At the r²SCAN level, Fe5Pb [P-3m1] (non-spin-polarized) shows a mean atomic volume of 13 A^3/atom.

According to HSE, Rb2LaYO4 [P2/m] has a mean atomic volume of 18 A^3/atom.

According to GGA-PBEsol, CrIr2Co [Pmmn] has a mean atomic volume of 12 A^3/atom.

At the r²SCAN level, Ta6MoW4Ru [Imm2] shows a mean atomic volume of 17 A^3/atom.